Relaxed structures from a DFT study of Ru(C6H6)(chd) adsorbed on Ru(0001) precovered with 7.5 CO per nm²

They can include metastable forms and reference structures, such as a clean host or a free molecule. Learned potentials proposed many of the starting structures, and made any amorphous part.

A slab (C24H14O12Ru101), relaxed in rev-vdW-DF2 with the first 50 atoms held:
151
Lattice="13.5531 0 0 -6.7765 11.7373 0 0 0 27.5" pbc="T T F"
Ru 0 1.565 6
Ru 2.711 1.565 6
Ru 5.421 1.565 6
Ru 8.132 1.565 6
Ru 10.842 1.565 6
Ru -1.355 3.912 6
Ru 1.355 3.912 6
Ru 4.066 3.912 6
Ru 6.777 3.912 6
Ru 9.487 3.912 6
Ru -2.711 6.26 6
Ru 0 6.26 6
Ru 2.711 6.26 6
Ru 5.421 6.26 6
Ru 8.132 6.26 6
Ru -4.066 8.607 6
Ru -1.355 8.607 6
Ru 1.355 8.607 6
Ru 4.066 8.607 6
Ru 6.776 8.607 6
Ru -5.421 10.955 6
Ru -2.711 10.955 6
Ru 0 10.955 6
Ru 2.711 10.955 6
Ru 5.421 10.955 6
Ru 1.355 0.782 8.138
Ru 4.066 0.782 8.138
Ru 6.777 0.782 8.138
Ru 9.487 0.782 8.138
Ru 12.198 0.782 8.138
Ru 0 3.13 8.138
Ru 2.711 3.13 8.138
Ru 5.421 3.13 8.138
Ru 8.132 3.13 8.138
Ru 10.843 3.13 8.138
Ru -1.355 5.477 8.138
Ru 1.355 5.477 8.138
Ru 4.066 5.477 8.138
Ru 6.777 5.477 8.138
Ru 9.487 5.477 8.138
Ru -2.711 7.825 8.138
Ru 0 7.825 8.138
Ru 2.711 7.825 8.138
Ru 5.421 7.825 8.138
Ru 8.132 7.825 8.138
Ru -4.066 10.172 8.138
Ru -1.355 10.172 8.138
Ru 1.355 10.172 8.138
Ru 4.066 10.172 8.138
Ru 6.777 10.172 8.138
Ru -1.361 3.908 10.245
Ru 1.366 3.906 10.245
Ru 4.036 3.897 10.25
Ru -2.715 6.263 10.249
Ru -0.006 6.265 10.238
Ru 8.136 6.256 10.249
Ru 6.77 8.622 10.232
Ru -2.723 10.942 10.234
Ru -0.008 1.557 10.253
Ru 2.706 1.593 10.252
Ru 5.426 1.566 10.258
Ru 8.129 1.564 10.276
Ru 10.828 1.571 10.296
Ru 6.766 3.914 10.258
Ru 9.505 3.912 10.253
Ru 2.715 6.269 10.261
Ru 5.416 6.261 10.266
Ru -4.062 8.607 10.277
Ru -1.348 8.605 10.263
Ru 1.345 8.613 10.286
Ru 4.064 8.597 10.274
Ru -5.423 10.949 10.252
Ru 0.001 10.959 10.265
Ru 2.711 10.956 10.266
Ru 5.416 10.951 10.281
Ru 6.752 0.784 12.327
Ru 12.197 0.78 12.318
Ru 6.796 5.484 12.293
Ru 2.71 7.819 12.317
Ru -4.065 10.198 12.302
Ru 1.344 0.732 12.44
Ru 4.069 0.736 12.417
Ru 9.491 0.777 12.378
Ru -0.01 3.106 12.412
Ru 2.693 3.132 12.376
Ru 5.447 3.115 12.445
Ru 8.1 3.144 12.444
Ru 10.852 3.133 12.37
Ru -1.36 5.475 12.393
Ru 1.362 5.511 12.411
Ru 9.473 5.501 12.4
Ru -0.012 7.817 12.363
Ru 5.437 7.798 12.447
Ru 8.16 7.8 12.447
Ru -1.371 10.184 12.355
Ru 1.361 10.174 12.361
Ru 4.066 10.168 12.396
Ru 6.777 10.171 12.351
Ru 4.076 5.483 12.469
Ru -2.736 7.812 12.456
C 4.1 3.879 13.85
C 9.418 3.904 13.82
C 6.843 8.592 13.84
C -1.404 8.688 13.805
C 6.811 2.73 13.979
C 4.735 6.688 14.012
C -4.12 7.355 14.002
C 1.228 0.29 14.274
C 4.334 0.543 14.283
C -0.056 2.966 14.296
C -1.453 5.599 14.29
C 1.553 5.901 14.255
C 3.014 9.561 14.615
C 1.652 10.089 14.571
C 1.498 11.533 14.62
C 9.422 0.696 14.665
C 4.179 10.432 14.671
H 7.282 0.209 14.816
H 3.151 8.498 14.831
C 10.73 0.109 14.928
H 0.823 9.455 14.896
H 9.245 1.72 14.992
O 3.865 3.737 15.009
O 9.633 3.885 14.998
O -1.227 8.742 14.991
O 6.838 8.816 15.015
H 5.126 9.996 14.989
H 11.583 0.768 15.13
O 6.803 2.575 15.155
O 4.722 6.697 15.195
O -4.093 7.26 15.177
O 1.147 0.04 15.405
O 4.511 0.43 15.423
O -1.498 5.676 15.439
O 1.657 6.151 15.383
O -0.108 2.883 15.451
Ru 2.75 10.933 16.407
H 7.767 0.907 17.816
H 3.682 8.656 17.806
C 8.366 0.014 18.023
H 1.212 8.49 18.036
C 3.079 9.544 18.017
H -0.085 10.412 18.039
C 9.758 0.208 18.281
H 10.22 1.198 18.319
C 3.782 10.763 18.278
H 4.871 10.821 18.316
C 1.706 9.29 18.609
C 0.841 10.57 18.612
H 1.831 8.894 19.634
H 0.522 10.83 19.638

A slab (C24H14O12Ru101), relaxed in rev-vdW-DF2 with the first 50 atoms held:
151
Lattice="13.5531 0 0 -6.7765 11.7373 0 0 0 27.5" pbc="T T F"
Ru 0 1.565 6
Ru 2.711 1.565 6
Ru 5.421 1.565 6
Ru 8.132 1.565 6
Ru 10.842 1.565 6
Ru -1.355 3.912 6
Ru 1.355 3.912 6
Ru 4.066 3.912 6
Ru 6.777 3.912 6
Ru 9.487 3.912 6
Ru -2.711 6.26 6
Ru 0 6.26 6
Ru 2.711 6.26 6
Ru 5.421 6.26 6
Ru 8.132 6.26 6
Ru -4.066 8.607 6
Ru -1.355 8.607 6
Ru 1.355 8.607 6
Ru 4.066 8.607 6
Ru 6.776 8.607 6
Ru -5.421 10.955 6
Ru -2.711 10.955 6
Ru 0 10.955 6
Ru 2.711 10.955 6
Ru 5.421 10.955 6
Ru 1.355 0.782 8.138
Ru 4.066 0.782 8.138
Ru 6.777 0.782 8.138
Ru 9.487 0.782 8.138
Ru 12.198 0.782 8.138
Ru 0 3.13 8.138
Ru 2.711 3.13 8.138
Ru 5.421 3.13 8.138
Ru 8.132 3.13 8.138
Ru 10.843 3.13 8.138
Ru -1.355 5.477 8.138
Ru 1.355 5.477 8.138
Ru 4.066 5.477 8.138
Ru 6.777 5.477 8.138
Ru 9.487 5.477 8.138
Ru -2.711 7.825 8.138
Ru 0 7.825 8.138
Ru 2.711 7.825 8.138
Ru 5.421 7.825 8.138
Ru 8.132 7.825 8.138
Ru -4.066 10.172 8.138
Ru -1.355 10.172 8.138
Ru 1.355 10.172 8.138
Ru 4.066 10.172 8.138
Ru 6.777 10.172 8.138
Ru -1.35 3.908 10.239
Ru 4.067 3.916 10.241
Ru 6.78 3.905 10.24
Ru 0.008 6.262 10.238
Ru 6.771 8.606 10.248
Ru -5.419 10.952 10.241
Ru -2.714 10.952 10.243
Ru 0.004 1.563 10.258
Ru 2.714 1.577 10.251
Ru 5.419 1.561 10.257
Ru 8.137 1.565 10.271
Ru 10.839 1.565 10.276
Ru 1.35 3.903 10.252
Ru 9.487 3.912 10.29
Ru -2.719 6.261 10.258
Ru 2.717 6.254 10.279
Ru 5.41 6.262 10.259
Ru 8.142 6.26 10.256
Ru -4.067 8.597 10.286
Ru -1.345 8.6 10.26
Ru 1.349 8.607 10.266
Ru 4.07 8.62 10.288
Ru 0.007 10.954 10.264
Ru 2.712 10.952 10.278
Ru 5.417 10.957 10.263
Ru 6.782 0.765 12.301
Ru 12.198 0.77 12.307
Ru 4.088 5.489 12.319
Ru 2.736 7.805 12.316
Ru -4.065 10.188 12.296
Ru -1.363 10.165 12.35
Ru 1.35 0.712 12.441
Ru 4.081 0.717 12.442
Ru 9.505 0.765 12.403
Ru -0.032 3.106 12.428
Ru 2.721 3.137 12.387
Ru 5.455 3.115 12.429
Ru 8.134 3.135 12.365
Ru 10.847 3.142 12.363
Ru -1.348 5.477 12.389
Ru 1.383 5.503 12.43
Ru 6.755 5.475 12.404
Ru 9.491 5.482 12.419
Ru -0.011 7.817 12.356
Ru 5.411 7.796 12.361
Ru 1.362 10.184 12.393
Ru 4.054 10.155 12.377
Ru 6.779 10.171 12.353
Ru -2.732 7.814 12.478
Ru 8.155 7.813 12.47
C 9.479 3.837 13.798
C -1.345 8.67 13.816
C 6.799 8.694 13.807
C -4.071 7.419 14.024
C -0.431 2.791 14.245
C 5.895 2.786 14.232
C 1.71 6.075 14.199
C 1.151 0.221 14.255
C 4.286 0.238 14.259
C 2.743 3.1 14.288
C -1.377 5.589 14.291
C 6.701 5.609 14.3
C 8.767 0.511 14.621
C 10.231 0.52 14.609
C 1.983 9.73 14.62
C 3.456 9.72 14.585
C 1.24 10.985 14.57
C 4.162 10.989 14.775
H 8.246 1.424 14.908
H 10.733 1.436 14.923
H 1.458 8.821 14.911
H 3.968 8.809 14.902
H 0.194 10.982 14.884
O 9.481 3.767 14.997
O -1.15 8.738 14.997
O 6.57 8.72 14.984
H 5.227 10.98 15.013
O -4.076 7.329 15.2
O 1.894 6.39 15.309
O -0.664 2.594 15.368
O 6.148 2.578 15.351
O 2.754 3.08 15.443
O -1.393 5.655 15.442
O -5.738 11.704 15.384
O -2.363 11.722 15.386
O 6.673 5.686 15.451
Ru 2.682 10.996 16.35
H 8.759 1.631 17.716
H 2.417 8.587 17.83
C 8.859 0.565 17.95
C 2.324 9.663 18.012
H 6.746 0.216 18.056
H 0.181 9.645 18.077
C 10.184 0.077 18.193
H 11.064 0.724 18.206
C 3.533 10.392 18.226
H 4.516 9.916 18.252
C 1.011 10.115 18.626
C 0.877 11.653 18.602
H 7.54 0.32 19.624
H 0.95 9.728 19.66

A slab (C24H14O12Ru101), relaxed in rev-vdW-DF2 with the first 50 atoms held:
151
Lattice="13.5531 0 0 -6.7765 11.7373 0 0 0 27.5" pbc="T T F"
Ru 0 1.565 6
Ru 2.711 1.565 6
Ru 5.421 1.565 6
Ru 8.132 1.565 6
Ru 10.842 1.565 6
Ru -1.355 3.912 6
Ru 1.355 3.912 6
Ru 4.066 3.912 6
Ru 6.777 3.912 6
Ru 9.487 3.912 6
Ru -2.711 6.26 6
Ru 0 6.26 6
Ru 2.711 6.26 6
Ru 5.421 6.26 6
Ru 8.132 6.26 6
Ru -4.066 8.607 6
Ru -1.355 8.607 6
Ru 1.355 8.607 6
Ru 4.066 8.607 6
Ru 6.776 8.607 6
Ru -5.421 10.955 6
Ru -2.711 10.955 6
Ru 0 10.955 6
Ru 2.711 10.955 6
Ru 5.421 10.955 6
Ru 1.355 0.782 8.138
Ru 4.066 0.782 8.138
Ru 6.777 0.782 8.138
Ru 9.487 0.782 8.138
Ru 12.198 0.782 8.138
Ru 0 3.13 8.138
Ru 2.711 3.13 8.138
Ru 5.421 3.13 8.138
Ru 8.132 3.13 8.138
Ru 10.843 3.13 8.138
Ru -1.355 5.477 8.138
Ru 1.355 5.477 8.138
Ru 4.066 5.477 8.138
Ru 6.777 5.477 8.138
Ru 9.487 5.477 8.138
Ru -2.711 7.825 8.138
Ru 0 7.825 8.138
Ru 2.711 7.825 8.138
Ru 5.421 7.825 8.138
Ru 8.132 7.825 8.138
Ru -4.066 10.172 8.138
Ru -1.355 10.172 8.138
Ru 1.355 10.172 8.138
Ru 4.066 10.172 8.138
Ru 6.777 10.172 8.138
Ru 1.372 3.902 10.226
Ru 4.065 3.904 10.226
Ru 9.468 3.913 10.227
Ru -0.018 6.273 10.244
Ru 8.14 6.274 10.249
Ru 6.771 8.608 10.249
Ru -2.719 10.936 10.248
Ru -5.42 10.957 10.249
Ru -0.005 1.565 10.267
Ru 2.714 1.572 10.257
Ru 5.424 1.571 10.264
Ru 8.143 1.572 10.282
Ru 10.832 1.565 10.276
Ru -1.347 3.915 10.267
Ru 6.774 3.904 10.258
Ru -2.71 6.244 10.269
Ru 2.715 6.261 10.255
Ru 5.415 6.258 10.251
Ru -4.08 8.608 10.279
Ru -1.346 8.615 10.253
Ru 1.352 8.607 10.264
Ru 4.063 8.611 10.277
Ru -0.002 10.95 10.26
Ru 5.419 10.948 10.275
Ru 2.703 10.956 10.274
Ru 6.774 0.805 12.304
Ru 12.188 0.776 12.322
Ru -1.325 5.483 12.309
Ru 2.69 7.798 12.337
Ru -4.044 10.184 12.341
Ru 4.127 0.736 12.431
Ru 1.365 0.794 12.442
Ru 9.473 0.78 12.398
Ru -0.014 3.117 12.411
Ru 2.682 3.109 12.429
Ru 5.46 3.11 12.353
Ru 8.106 3.14 12.358
Ru 10.871 3.131 12.429
Ru 1.294 5.5 12.409
Ru 4.057 5.492 12.432
Ru 6.789 5.454 12.391
Ru 9.472 5.508 12.431
Ru 0.001 7.804 12.357
Ru 5.398 7.802 12.427
Ru 8.154 7.792 12.378
Ru -1.373 10.166 12.354
Ru 1.36 10.171 12.386
Ru 4.057 10.185 12.376
Ru -2.727 7.809 12.474
Ru 6.783 10.167 12.458
C 9.56 3.934 13.818
C 3.96 3.963 13.84
C -1.393 8.591 13.818
C 4.177 6.918 13.911
C 6.568 8.68 13.89
C -5.56 11.083 13.889
C 1.669 2.201 13.982
C -1.363 2.848 13.957
C -3.802 7.035 13.998
C 4.512 0.557 14.276
C 6.819 5.432 14.298
C 1.108 5.561 14.296
C 8.409 0.346 14.624
C 2.306 9.681 14.625
C 3.721 10.071 14.645
C 1.245 10.673 14.583
C 9.802 0.757 14.676
H 7.638 1.1 14.821
H 2.05 8.645 14.857
H 0.239 10.391 14.895
C 4.035 11.471 14.897
H 10.022 1.774 14.991
O 4.213 3.803 14.991
O 9.339 3.828 14.99
O -1.178 8.675 14.995
H 4.432 9.322 14.99
O -5.264 10.937 15.03
H 11.847 0.028 15.096
O -1.321 2.717 15.134
O 3.988 7.035 15.08
O 6.696 8.562 15.065
O 1.586 2.244 15.156
O -3.955 7.012 15.165
O 4.776 0.455 15.402
O 6.826 5.43 15.448
O 1.018 5.61 15.448
Ru 2.603 11.053 16.404
H 8.022 1.353 17.827
H 3.098 8.656 17.827
C 8.44 0.362 18.033
C 2.687 9.649 18.036
H 0.648 8.991 18.114
H -0.245 11.128 18.148
C 9.853 0.287 18.253
H 10.501 1.167 18.264
H 4.703 10.547 18.264
C 3.623 10.706 18.256
C 1.308 9.676 18.668
C 0.719 11.104 18.678
H 1.379 9.268 19.692
H 0.505 11.436 19.711

A slab (C24H14O12Ru101), relaxed in rev-vdW-DF2 with the first 50 atoms held:
151
Lattice="13.5531 0 0 -6.7765 11.7373 0 0 0 27.5" pbc="T T F"
Ru 0 1.565 6
Ru 2.711 1.565 6
Ru 5.421 1.565 6
Ru 8.132 1.565 6
Ru 10.842 1.565 6
Ru -1.355 3.912 6
Ru 1.355 3.912 6
Ru 4.066 3.912 6
Ru 6.777 3.912 6
Ru 9.487 3.912 6
Ru -2.711 6.26 6
Ru 0 6.26 6
Ru 2.711 6.26 6
Ru 5.421 6.26 6
Ru 8.132 6.26 6
Ru -4.066 8.607 6
Ru -1.355 8.607 6
Ru 1.355 8.607 6
Ru 4.066 8.607 6
Ru 6.776 8.607 6
Ru -5.421 10.955 6
Ru -2.711 10.955 6
Ru 0 10.955 6
Ru 2.711 10.955 6
Ru 5.421 10.955 6
Ru 1.355 0.782 8.138
Ru 4.066 0.782 8.138
Ru 6.777 0.782 8.138
Ru 9.487 0.782 8.138
Ru 12.198 0.782 8.138
Ru 0 3.13 8.138
Ru 2.711 3.13 8.138
Ru 5.421 3.13 8.138
Ru 8.132 3.13 8.138
Ru 10.843 3.13 8.138
Ru -1.355 5.477 8.138
Ru 1.355 5.477 8.138
Ru 4.066 5.477 8.138
Ru 6.777 5.477 8.138
Ru 9.487 5.477 8.138
Ru -2.711 7.825 8.138
Ru 0 7.825 8.138
Ru 2.711 7.825 8.138
Ru 5.421 7.825 8.138
Ru 8.132 7.825 8.138
Ru -4.066 10.172 8.138
Ru -1.355 10.172 8.138
Ru 1.355 10.172 8.138
Ru 4.066 10.172 8.138
Ru 6.777 10.172 8.138
Ru 2.711 1.58 10.246
Ru -1.358 3.915 10.242
Ru 1.367 3.901 10.247
Ru 4.038 3.896 10.241
Ru 9.503 3.905 10.242
Ru 0.001 6.254 10.224
Ru 6.784 8.622 10.243
Ru -5.42 10.948 10.245
Ru -2.714 10.956 10.226
Ru -0.009 1.557 10.256
Ru 5.432 1.563 10.258
Ru 8.129 1.562 10.273
Ru 10.837 1.576 10.278
Ru 6.768 3.911 10.257
Ru 5.421 6.248 10.255
Ru -2.714 6.258 10.273
Ru 2.714 6.265 10.258
Ru 8.125 6.256 10.271
Ru -4.067 8.604 10.273
Ru -1.351 8.608 10.276
Ru 1.349 8.615 10.278
Ru 4.062 8.604 10.274
Ru 0.004 10.945 10.285
Ru 5.427 10.939 10.285
Ru 2.708 10.957 10.286
Ru 6.773 0.792 12.317
Ru 12.196 0.776 12.318
Ru 6.809 5.496 12.302
Ru -2.77 7.788 12.343
Ru 2.711 7.804 12.326
Ru 1.343 0.764 12.408
Ru 4.097 0.761 12.4
Ru 9.513 0.786 12.4
Ru -0.026 3.116 12.412
Ru 2.696 3.119 12.375
Ru 8.103 3.141 12.449
Ru 10.844 3.153 12.357
Ru -1.379 5.513 12.405
Ru 1.347 5.498 12.395
Ru 4.06 5.496 12.443
Ru 9.457 5.513 12.384
Ru 0.007 7.832 12.374
Ru 5.415 7.787 12.442
Ru 8.149 7.778 12.385
Ru -4.046 10.132 12.404
Ru -1.341 10.159 12.385
Ru 1.382 10.2 12.434
Ru 4.074 10.164 12.359
Ru 6.792 10.168 12.367
Ru 5.43 3.125 12.451
C 9.439 3.843 13.814
C 4.075 3.933 13.843
C 6.695 8.592 13.809
C -0.628 8.998 13.909
C 6.758 2.963 13.998
C 4.399 6.851 13.968
C 4.511 0.617 14.246
C -1.698 5.921 14.236
C -3.83 9.663 14.235
C 1.322 0.578 14.288
C -0.303 3.099 14.279
C 1.359 5.812 14.268
C 10.436 0.778 14.601
C 3.889 10.008 14.639
C 1.571 11.039 14.631
C 8.987 0.622 14.658
C 2.43 9.868 14.674
C 4.48 11.33 14.803
H 10.846 1.749 14.88
H 2.01 8.897 14.942
H 8.389 1.48 14.955
O 3.825 3.793 15
O 9.635 3.884 14.995
O 6.829 8.752 14.988
H 4.476 9.153 14.964
H 0.543 10.967 14.986
H 5.554 11.415 14.99
O 4.252 6.937 15.142
O -0.63 8.99 15.1
O 6.76 2.896 15.181
O 1.281 0.46 15.441
O 4.762 0.534 15.375
O -0.493 3.065 15.424
O 1.373 5.997 15.41
O -1.856 6.135 15.362
O -3.712 9.425 15.361
Ru 3.055 11.197 16.388
H 8.763 1.667 17.82
H 3.259 8.766 17.824
C 9.053 0.632 18.029
C 2.981 9.805 18.031
H 0.267 11.632 18.128
C 10.444 0.375 18.23
H 11.198 1.165 18.225
H 0.879 9.399 18.163
H 5.099 10.44 18.225
C 4.048 10.735 18.229
C 1.628 10.012 18.686
C 1.214 11.5 18.673
H 7.803 0.13 19.698
H 1.673 9.623 19.719

A slab (C24H14O12Ru101), relaxed in rev-vdW-DF2 with the first 50 atoms held:
151
Lattice="13.5531 0 0 -6.7765 11.7373 0 0 0 27.5" pbc="T T F"
Ru 0 1.565 6
Ru 2.711 1.565 6
Ru 5.421 1.565 6
Ru 8.132 1.565 6
Ru 10.842 1.565 6
Ru -1.355 3.912 6
Ru 1.355 3.912 6
Ru 4.066 3.912 6
Ru 6.777 3.912 6
Ru 9.487 3.912 6
Ru -2.711 6.26 6
Ru 0 6.26 6
Ru 2.711 6.26 6
Ru 5.421 6.26 6
Ru 8.132 6.26 6
Ru -4.066 8.607 6
Ru -1.355 8.607 6
Ru 1.355 8.607 6
Ru 4.066 8.607 6
Ru 6.776 8.607 6
Ru -5.421 10.955 6
Ru -2.711 10.955 6
Ru 0 10.955 6
Ru 2.711 10.955 6
Ru 5.421 10.955 6
Ru 1.355 0.782 8.138
Ru 4.066 0.782 8.138
Ru 6.777 0.782 8.138
Ru 9.487 0.782 8.138
Ru 12.198 0.782 8.138
Ru 0 3.13 8.138
Ru 2.711 3.13 8.138
Ru 5.421 3.13 8.138
Ru 8.132 3.13 8.138
Ru 10.843 3.13 8.138
Ru -1.355 5.477 8.138
Ru 1.355 5.477 8.138
Ru 4.066 5.477 8.138
Ru 6.777 5.477 8.138
Ru 9.487 5.477 8.138
Ru -2.711 7.825 8.138
Ru 0 7.825 8.138
Ru 2.711 7.825 8.138
Ru 5.421 7.825 8.138
Ru 8.132 7.825 8.138
Ru -4.066 10.172 8.138
Ru -1.355 10.172 8.138
Ru 1.355 10.172 8.138
Ru 4.066 10.172 8.138
Ru 6.777 10.172 8.138
Ru 6.786 3.92 10.247
Ru 5.408 6.248 10.249
Ru -1.354 8.604 10.241
Ru 1.345 8.6 10.247
Ru 4.079 8.624 10.241
Ru 6.794 8.6 10.246
Ru -5.417 10.96 10.243
Ru 0.015 1.561 10.271
Ru 2.721 1.558 10.263
Ru 5.406 1.56 10.253
Ru 8.121 1.572 10.255
Ru 10.846 1.568 10.261
Ru -1.354 3.924 10.282
Ru 1.341 3.903 10.294
Ru 4.076 3.929 10.269
Ru 9.49 3.911 10.283
Ru 2.726 6.241 10.263
Ru -2.7 6.254 10.268
Ru -0.005 6.269 10.259
Ru 8.138 6.279 10.264
Ru -4.077 8.605 10.252
Ru 2.718 10.945 10.293
Ru 5.408 10.948 10.267
Ru -2.714 10.957 10.252
Ru 0.011 10.959 10.262
Ru 6.769 0.795 12.309
Ru 9.452 0.81 12.35
Ru 12.204 0.797 12.318
Ru 8.142 3.102 12.307
Ru 9.511 5.469 12.318
Ru 8.14 7.829 12.326
Ru 1.365 0.777 12.365
Ru 4.089 0.778 12.385
Ru -0.033 3.1 12.372
Ru 5.475 3.099 12.433
Ru 10.822 3.122 12.387
Ru 2.725 3.158 12.44
Ru -1.364 5.472 12.395
Ru 1.401 5.466 12.448
Ru 4.065 5.47 12.371
Ru 6.823 5.474 12.433
Ru -2.726 7.791 12.415
Ru 2.723 7.837 12.394
Ru 5.442 7.824 12.409
Ru 0.002 7.855 12.357
Ru -4.055 10.172 12.401
Ru -1.3 10.192 12.424
Ru 1.366 10.172 12.391
Ru 4.072 10.169 12.385
Ru 6.782 10.202 12.437
C 2.701 1.625 13.802
C 0.072 6.258 13.776
C 2.703 11.022 13.769
C 2.616 4.627 13.933
C 7.328 5.336 14.244
C -2.99 7.371 14.24
H 11.842 0.861 14.339
C 5.571 2.87 14.312
C 5.587 7.781 14.297
C 2.624 7.929 14.294
C -3.891 10.186 14.294
C -0.822 10.236 14.259
C 6.731 10.567 14.276
C 11.913 1.975 14.473
H 9.721 2.15 14.678
C 10.663 2.712 14.667
H 0.506 1.904 14.916
C -0.375 2.543 14.883
O -0.03 6.546 14.937
O 2.69 1.465 14.991
O 2.792 11.091 14.967
O 2.782 4.713 15.107
C 10.727 3.936 15.436
O 7.609 5.251 15.371
O -3.154 7.161 15.372
O 2.563 7.981 15.445
O -3.81 10.197 15.446
O -0.579 10.255 15.393
O 6.706 10.807 15.415
O 5.627 2.732 15.46
O 5.674 7.767 15.451
C -0.39 3.721 15.699
H 9.796 4.447 15.687
C -1.596 4.459 15.89
H 0.55 4.096 16.108
H -1.585 5.378 16.474
Ru 11.721 2.418 16.692
H 5.071 11.264 17.116
H 9.44 0.116 17.346
C 11.532 0.408 17.678
C 10.103 0.393 18.177
H 0.043 0.91 18.247
C 12.54 1.187 18.293
H 8.735 2.088 18.355
C 10.753 2.792 18.568
C 9.685 1.743 18.791
C -1.414 2.476 18.77
H 10.453 3.827 18.761
H 3.233 11.312 18.916
H -0.685 3.187 19.164
H 9.504 1.646 19.878
